wurtzite ZnO co-doped with Li (16.7% of cation sites) and Ga (16.7% of cation sites), unstressed, disorder represented by a single Zn32Li8Ga8O48 quasirandom cell / HSE06 (remark: not checked against measurements) / electromechanical coupling coefficient k_t² 8.0 %
wurtzite ZnO alloyed with Cd at 8.33% of the cation sites, (0001) film, εxx = εyy = +2%, single SQS cell (Zn44Cd4O48) / r2SCAN (remark: not checked against measurements) / electromechanical coupling coefficient k_t² 14.3 %
wurtzite GaN with Li on 16.7% of the cation sites and Ta on 16.7% of the cation sites, stress-free, one quasi-random Ga32Li8Ta8N48 cell / r2SCAN (remark: not checked against measurements; functionals disagree widely) / electromechanical coupling coefficient k_t² 2.5 %